Q: What does scalar-relativistic r2SCAN give for a single gas-phase pair of neutral Zn and Ag atoms (lowest-energy electronic solution found, head-on encounter, energy as E_CM) (remark: not checked against measurements)?
A: The minimum interatomic separation R_min in a collision at 1 eV is 1.951 Å, the minimum interatomic separation R_min in a collision at 3 eV is 1.807 Å, the minimum interatomic separation R_min in a collision at 10 eV is 1.589 Å, the minimum interatomic separation R_min in a collision at 30 eV is 1.360 Å, the minimum interatomic separation R_min in a collision at 100 eV is 1.100 Å and the minimum interatomic separation R_min in a collision at 300 eV is 0.855 Å.

Task: estimate the scalar-relativistic PBE0 result for a single gas-phase pair of neutral K and Zr atoms (lowest-energy electronic solution found, head-on encounter, energy as E_CM) (remark: not checked against measurements).
Answer: minimum interatomic separation R_min in a collision at 1 eV 2.251 Å, minimum interatomic separation R_min in a collision at 3 eV 1.985 Å, minimum interatomic separation R_min in a collision at 10 eV 1.680 Å, minimum interatomic separation R_min in a collision at 30 eV 1.391 Å, minimum interatomic separation R_min in a collision at 100 eV 1.072 Å and minimum interatomic separation R_min in a collision at 300 eV 0.813 Å

Q: What does scalar-relativistic CCSD(T) give for a single gas-phase pair of neutral Cu and Nb atoms (lowest-energy electronic solution found, head-on encounter, energy as E_CM) (remark: not checked against measurements; less sure, as one determinant describes the pair poorly)?
A: The minimum interatomic separation R_min in a collision at 30 eV is 1.284 Å and the minimum interatomic separation R_min in a collision at 100 eV is 1.030 Å.

Task: estimate the scalar-relativistic ωB97M-V result for a single gas-phase pair of neutral Mg and Ga atoms (lowest-energy electronic solution found, head-on encounter, energy as E_CM) (remark: not checked against measurements).
Answer: minimum interatomic separation R_min in a collision at 1 eV 2.146 Å, minimum interatomic separation R_min in a collision at 3 eV 1.889 Å, minimum interatomic separation R_min in a collision at 10 eV 1.512 Å, minimum interatomic separation R_min in a collision at 30 eV 1.179 Å, minimum interatomic separation R_min in a collision at 100 eV 0.892 Å and minimum interatomic separation R_min in a collision at 300 eV 0.675 Å

Q: What does scalar-relativistic PBE0 give for an isolated pair of neutral Rh and I atoms (lowest electronic state found, head-on collision, by centre-of-mass energy) (remark: not checked against measurements)?
A: The minimum interatomic separation R_min in a collision at 1000 eV is 0.717 Å and the minimum interatomic separation R_min in a collision at 3000 eV is 0.518 Å.

Task: estimate the scalar-relativistic PBE0 result for a single gas-phase pair of neutral Na and Te atoms (lowest-energy electronic solution found, head-on encounter, energy as E_CM) (remark: not checked against measurements).
Answer: minimum interatomic separation R_min in a collision at 1 eV 2.005 Å, minimum interatomic separation R_min in a collision at 3 eV 1.853 Å, minimum interatomic separation R_min in a collision at 10 eV 1.578 Å, minimum interatomic separation R_min in a collision at 30 eV 1.282 Å, minimum interatomic separation R_min in a collision at 100 eV 0.996 Å and minimum interatomic separation R_min in a collision at 300 eV 0.761 Å

Task: estimate the scalar-relativistic ωB97M-V result for a single gas-phase pair of neutral Na and W atoms (lowest-energy electronic solution found, head-on encounter, energy as E_CM) (remark: not checked against measurements).
Answer: minimum interatomic separation R_min in a collision at 300 eV 0.740 Å, minimum interatomic separation R_min in a collision at 1000 eV 0.527 Å and minimum interatomic separation R_min in a collision at 3000 eV 0.3621 Å

Task: estimate the scalar-relativistic LDA result for an isolated pair of neutral Ru and Sn atoms (lowest electronic state found, head-on collision, by centre-of-mass energy) (remark: not checked against measurements).
Answer: minimum interatomic separation R_min in a collision at 1000 eV 0.704 Å and minimum interatomic separation R_min in a collision at 3000 eV 0.507 Å

Task: estimate the scalar-relativistic MP2 result for a single gas-phase pair of neutral Si and Ag atoms (lowest-energy electronic solution found, head-on encounter, energy as E_CM) (remark: not checked against measurements).
Answer: minimum interatomic separation R_min in a collision at 1 eV 1.760 Å, minimum interatomic separation R_min in a collision at 3 eV 1.662 Å, minimum interatomic separation R_min in a collision at 10 eV 1.476 Å, minimum interatomic separation R_min in a collision at 30 eV 1.254 Å, minimum interatomic separation R_min in a collision at 100 eV 1.003 Å and minimum interatomic separation R_min in a collision at 1000 eV 0.535 Å

Q: What does scalar-relativistic LDA give for an isolated pair of neutral Si and As atoms (lowest electronic state found, head-on collision, by centre-of-mass energy) (remark: not checked against measurements)?
A: The minimum interatomic separation R_min in a collision at 1000 eV is 0.4857 Å and the minimum interatomic separation R_min in a collision at 3000 eV is 0.3211 Å.

Q: What does scalar-relativistic MP2 give for an isolated pair of neutral Sr and Ru atoms (lowest electronic state found, head-on collision, by centre-of-mass energy) (remark: not checked against measurements; far from CCSD(T), as second order isn't enough)?
A: The minimum interatomic separation R_min in a collision at 1 eV is 1.718 Å, the minimum interatomic separation R_min in a collision at 3 eV is 1.661 Å and the minimum interatomic separation R_min in a collision at 10 eV is 1.540 Å.

Task: estimate the scalar-relativistic Hartree-Fock result for an isolated pair of neutral Pd and Hf atoms (lowest electronic state found, head-on collision, by centre-of-mass energy) (remark: not checked against measurements).
Answer: minimum interatomic separation R_min in a collision at 300 eV 0.944 Å, minimum interatomic separation R_min in a collision at 1000 eV 0.717 Å and minimum interatomic separation R_min in a collision at 3000 eV 0.529 Å